First-principles data

Within r²SCAN with HSE06 band edges, a vacant O site in orthorhombic lanthanum scandate (4c site (0.47, 0.25, 0.6), most favorable growth conditions for this defect) (remark: further charges may be stable) is found to have an energy of defect formation with the Fermi level at the gap centre of -0.96 eV. Within r²SCAN with HSE06 band edges, a F-on-O substitution in SrCuSbOSe2 in P2_1/m, No. 11 (Δμ at the growth limit of lowest defect ΔH_f) is found to have an energy of defect formation with the Fermi level at the gap centre of 1.17 eV.